DFT results

Calculations on the Si–N bond-breaking reaction of Si(NH$_{2}$)F$_{2}$-NHSiH$_{3}$ (a cluster representing silicon nitride) with F⁻ and NH$_{4}$⁺ in water (3 additional explicit water molecules, 1 M preassociated etchant, associative pathway) with ωB97M-V/SMD//B3LYP-D4 (remark: this method missed its lab check) yield a ΔG(isolated reactants → H-transfer TS4) at 25 °C of -27.4 kJ mol⁻¹, a G(INT4, adduct) − G(separated reactants) at 25 °C of -50.1 kJ mol⁻¹, a free energy of TS5 (Si-N bond breaking) at 25 °C with respect to the separated reactants of -21.8 kJ mol⁻¹ and a relative Gibbs energy of the post-reaction complex (25 °C, separated reactants as zero) of -62.0 kJ mol⁻¹.

Calculations on an ordered monolayer of the sulfonic acid C4H10O3S (R-SO3H → RSO3* + H*, R = butyl, H* on a surface anion) on bare rutile TiO2(110) (5.23 molecules per nm², 2 per cell) with r²SCAN+rVV10 on rev-vdW-DF2 geometries (remark: not checked against measurements; sensitive to the slab's thickness; not every molecule is bonded to the surface; protons moved, so the layer isn't quite the equation's product) yield an energy of reaction per attached molecule starting from the unfunctionalised substrate and the gas (negative if downhill) of -1.92 eV.

With HSE06 at r²SCAN's lattice, we obtain for Be on In's site next to N on P's site in zinc-blende InP (F-43m) (charge +2, Cs symmetry, local vibrational mode: the highest of 9 found about its light atoms, shared by the defect's Be and N) a harmonic wavenumber for a supercell of 64 lattice sites with single-k-point sampling of 1127 1/cm.

Calculations on an In atom (bonded to 6 O; to 5 O without the defect; 2.56 Å from the defect) at interstitial H (charge -1; as a hydroxyl; nearest metals In at 2.6 Å, In at 2.6 Å, In at 2.7 Å, In at 2.7 Å and In at 3.1 Å) in amorphous oxide of In and Ga in the atomic ratio 3:1 with r²SCAN (remark: not checked against measurements; a learned potential made the glass; metals trap two of the electrons, and in HSE06 such forms are almost never as stable as charge +1; includes a lasting rearrangement of the glass; without the cell's charged background, about 0.2 eV higher per unit of positive charge; with the core hole its sign may differ) yield an initial-state In 1s core-level shift (CLS) from the mean In binding energy in the defect-free film of 0.30 eV and an initial-state In 1s core-level binding energy shift relative to the same atom in the defect-free structure of 0.17 eV.